First-principles data

## H elimination from adsorbed Ir(hfac)(CO)2, Ir(hfac)(CO)2* → Ir(CF3C(O)CC(CF3)O)(CO)2* + H*, on Ir(111) at a NH precoverage of 5.6 nm⁻², 1.61 nm² cell, hfac: hexafluoroacetylacetonate
harmonic transition-state theory on r2SCAN+rVV10//rev-vdW-DF2 results
remark: the same calculation in rev-vdW-DF2 missed its lab check on clean surfaces' barriers; the layer has a lower arrangement that the search missed; the barrier may be too high, as the path starts above the reactants' lowest state; counts from the reactant's rearranged layer; the top may be too high, as its layer is in a higher form than the reactant's; the search may have missed a lower arrangement of the layer; may be too fast, as any rise to the separated fragments isn't counted
log10 of the reactive sticking probability at 300 °C, assuming no blocking by the layer: 0.0

## a-GaZnO (Ga:Zn = 1:5), mean spectrum of 56 random O atoms, defect-free, 1 eV broadening, energy scale calibrated to ZnO's measured peak
r2SCAN with a full core hole results
remark: not checked against measurements; a learned potential made the glass
O K-edge XAS cross section at the maximum of the sole peak: 1.00 Mb

## cubic Al2Au (No. 225), Br interstitial, under 1 bar of Br2, if no compound forms
r2SCAN+rVV10 on rescaled r2SCAN geometries results
remark: not checked against measurements; the lowest interstitial has a host atom off its site, which may take a high barrier to reach; in the undisturbed crystal it would dissolve less, bind to vacancies much more strongly and perhaps move faster
base-10 logarithm of the solid solubility of bromine at 100 °C in atoms per matrix atom: -42.1
base-10 logarithm of the solid solubility of bromine at 400 °C in atoms per matrix atom: -25.0
base-10 logarithm of the solid solubility of bromine at 800 °C in atoms per matrix atom: -17.0

## zinc-blende GaAs, Si substitutional on Ga paired with an O substitutional on As, in its lowest form at each charge
HSE06 results
Ω_rel at q = 0: -22.3 Å3
minimum dE_f/dε over defect orientations for biaxial tensile strain in the (001) plane, charge state 0: 28 meV/%
upper bound over defect orientations of the formation energy change per unit tensile biaxial strain in the (001) plane, defect charge 0: 289 meV/%
dE_f/dε for uniaxial stress ∥ [110] (ε > 0 in tension, q = 0, min. over orientations): -5 meV/%
maximum ∂E_form/∂ε over orientations, uniaxial tension along [110] with lateral relaxation, charge state 0: 158 meV/%

## substrate-free 1L 2H-WS2 with one Ta adatom
rev-vdW-DF2 results
remark: such values missed their lab check
charge-state transition level (+2/+1) referenced to the VBM: -1.13 eV
charge-state transition level (+2/+1) under the CBM: 3.00 eV
(+2/+1) charge transition level relative to the vacuum level: -7.06 eV

## gas-phase oxidative addition WCp2 + Cl2 → WCp2Cl2
ωB97X-D3(BJ) results
remark: spin-contaminated
entropy change from separated reactants to the transition state on the singlet potential energy surface at 298 K and 1 bar: -126.6 J/(mol K)
ΔZPVE from the separated reactants to the singlet TS: 1.7 kJ/mol

## hexagonal AlTi2N (No. 194), vacancy-mediated migration of Re, on Al's site, paired with a vacancy of Al
PBEsol on r2SCAN geometries results
remark: the same calculation in r2SCAN missed its lab check; diffusion in real samples may be far faster
activation energy of diffusion with equilibrium vacancies, referenced to bulk Al: 4.24 eV

## interstitial hydrogen in amorphous indium–gallium–tin–zinc oxide, In:Ga:Sn:Zn = 2:1:1:2
DD-PBE0 results
remark: a learned potential made the glass; not checked against measurements; some of its traps are shallow in r2SCAN, and may ionise in a larger cell
std. dev. across sites of the relative energy of OH with two neighboring trapped electrons vs. the hydride (charge -1): 0.43 eV

## amorphous oxide with a metal composition of In:Ga:Zn = 1:2:1, O atom (bonded to 2 Ga and 1 Zn; 3.90 Å from the defect) at an O vacancy holding two H (charge +2; as one H on metal and a hydroxyl; the missing O was bonded to 2 In, 1 Ga and 1 Zn; nearest metals Zn at 2.0 Å, In at 2.2 Å, In at 2.3 Å, Ga at 2.5 Å and In at 3.4 Å)
r2SCAN results
remark: such values missed their lab check; a learned potential made the glass
¹⁷O quadrupole coupling constant (C_Q): 4.95 MHz
EFG asymmetry parameter η: 0.35

## HfSiO4 (I41/amd), Si on Hf's site next to Y on Hf's site, charge -2, spin 1/2, about C1 symmetry, nucleus: O with 1 Si at 1.59 Å and 1 Hf at 2.08 Å, 2.72 Å from the atom with the most spin
HSE06 results
net p-electron spin within the atom's projector augmented-wave sphere: 0.025 electrons

## amorphous oxide with a metal composition of In:Ga:Zn = 1:1:4, Zn atom (bonded to 4 O; 3.84 Å from the defect) at interstitial H (charge +1; as a hydroxyl; nearest metals Zn at 2.4 Å, Zn at 2.4 Å, Zn at 2.5 Å, Zn at 2.7 Å and In at 2.7 Å)
HSE06 on r2SCAN geometries results
remark: such values missed their lab check; a learned potential made the glass
⁶⁷Zn quadrupole coupling constant (C_Q): -7.4 MHz

## amorphous oxide with a metal composition of In:Ga:Zn = 2:3:1, O atom (bonded to 2 In and 1 Ga; 2.52 Å from the defect) at an O vacancy holding one H (charge +1; as H on metal; the missing O was bonded to 2 In and 2 Ga; nearest metals Ga at 1.9 Å, Ga at 2.2 Å, In at 2.4 Å, In at 2.4 Å and Zn at 3.5 Å)
HSE06 on r2SCAN geometries results
remark: such values missed their lab check; a learned potential made the glass
¹⁷O quadrupole coupling constant (C_Q): 5.53 MHz